Calculated properties

1. AlH(CH3)Cl adsorbed on the Al-terminated Al3Ta(110) surface: detailed balance with unit sticking on RPBE//rev-vdW-DF2 (remark: the same calculation in rev-vdW-DF2 missed its lab check on binding energies) log10(k_des/s⁻¹) at 200 °C 4.2, log10(k_des/s⁻¹) at 300 °C 6.5, log10(k_des/s⁻¹) at 400 °C 8.1
2. CH2CHCHCCH2(ads) on Mo(111): detailed balance with unit sticking on optB88-vdW//rev-vdW-DF2 (remark: the same calculation in rev-vdW-DF2 missed its lab check on binding energies) log10(k_des/s⁻¹) at 200 °C -18.6, log10(k_des/s⁻¹) at 300 °C -12.0, log10(k_des/s⁻¹) at 400 °C -7.4
3. SiF3N(CH3)2 adsorbed on Ni-terminated δ-Ni2Si(100) (axes b < a < c): detailed balance with unit sticking on optB88-vdW//rev-vdW-DF2 (remark: the same calculation in rev-vdW-DF2 missed its lab check on binding energies) log10(k_des/s⁻¹) at 200 °C 6.3, log10(k_des/s⁻¹) at 300 °C 8.3, log10(k_des/s⁻¹) at 400 °C 9.7
4. Al/Ir-terminated IrAl(110) with adsorbed CH2CCHCCH: detailed balance with unit sticking on r2SCAN+rVV10//rev-vdW-DF2 (remark: the same calculation in rev-vdW-DF2 missed its lab check on binding energies) log10(k_des/s⁻¹) at 200 °C -22.4, log10(k_des/s⁻¹) at 300 °C -14.9, log10(k_des/s⁻¹) at 400 °C -9.7
5. NO adsorbed on Si-terminated IrSi(011) (axes b < a < c): detailed balance with unit sticking on optB88-vdW//rev-vdW-DF2 (remark: the same calculation in rev-vdW-DF2 missed its lab check on binding energies) log10(k_des/s⁻¹) at 200 °C 0.5, log10(k_des/s⁻¹) at 300 °C 3.4, log10(k_des/s⁻¹) at 400 °C 5.4
6. SiH3N(CH3)2 adspecies on the Si termination of tetragonal MoSi2(112): detailed balance with unit sticking on optB88-vdW//rev-vdW-DF2 (remark: the same calculation in rev-vdW-DF2 missed its lab check on binding energies) log10(k_des/s⁻¹) at 200 °C 5.0, log10(k_des/s⁻¹) at 300 °C 7.2, log10(k_des/s⁻¹) at 400 °C 8.7
7. AlCl(ads) on Ir(111): detailed balance with unit sticking on optB88-vdW//rev-vdW-DF2 (remark: the same calculation in rev-vdW-DF2 missed its lab check on binding energies) log10(k_des/s⁻¹) at 200 °C -20.7, log10(k_des/s⁻¹) at 300 °C -14.4, log10(k_des/s⁻¹) at 400 °C -10.0
8. CH3F adsorbed on Al-terminated γ-TiAl(110): detailed balance with unit sticking on rev-vdW-DF2 (remark: this method missed its lab check on binding energies) log10(k_des/s⁻¹) at 200 °C 12.2, log10(k_des/s⁻¹) at 300 °C 12.5, log10(k_des/s⁻¹) at 400 °C 12.7